Simulation summary

Within DFT (r2SCAN), diffusion of the Co self-interstitial along the coincidence interface of Si-terminated CoSi2(111) with Ta-terminated WC-type TaN(0001) (commensurate 7:12 interface supercell, rotated 10.9°, TaN strained -2.2%/-2.2%) (remark: this method missed its lab check; an idealized interface; may depend on the cell's width) is found to have a segregation energy from the same defect in bulk CoSi2 (negative if bound) of 0.05 eV.
diffusion of the Si self-interstitial along the Σ3 (112)[1-10] symmetric tilt grain boundary in fluorite CoSi2 was studied in DFT-PBEsol (remark: not checked against measurements; the defect's lowest form includes an antisite, and might come apart), where its segregation energy from the same defect in bulk CoSi2 (negative if bound) equals -0.32 eV.
diffusion of the Si vacancy along the coincidence interface of Si-terminated CoSi2(111) with Si-terminated 3C-SiC(111) (commensurate 9:13 interface supercell, rotated 13.9°, SiC strained 1.5%/1.5%) was studied in DFT (r2SCAN) (remark: this method missed its lab check; an idealized interface), where its segregation energy from the same defect in bulk CoSi2 (negative if bound) equals -0.82 eV.
Within r²SCAN+rVV10, diffusion of the Co self-interstitial along the coincidence interface of Si-terminated CoSi2(111) with two sheets of graphene (matched at 3:7 surface cells, rotated by 10.9°, graphene strained by 0.1% and 0.1%) (remark: the same calculation in r2SCAN missed its lab check; an idealized interface; not relaxed in its magnetic state) is found to have a segregation energy from the same defect in bulk CoSi2 (negative if bound) of -0.26 eV.
diffusion of the Co self-interstitial along the coincidence interface of Si-terminated CoSi2(111) with N-terminated wurtzite AlN(000-1) (commensurate 9:13 interface supercell, rotated 13.9°, AlN strained 0.7%/0.7%) was studied in DFT-PBEsol (remark: the same calculation in r2SCAN missed its lab check; an idealized interface), where its segregation energy from the same defect in bulk CoSi2 (negative if bound) equals 0.16 eV.
diffusion of the Si self-interstitial along the coincidence interface of Si-terminated CoSi2(111) with β-Si3N4(0001) (commensurate 4:1 interface supercell, rotated 0°, Si3N4 strained -1.2%/-1.2%) was studied in RPBE (remark: the same calculation in r2SCAN missed its lab check; an idealized interface; the defect's lowest form includes an antisite, and might come apart), where its segregation energy from the same defect in bulk CoSi2 (negative if bound) equals -0.59 eV.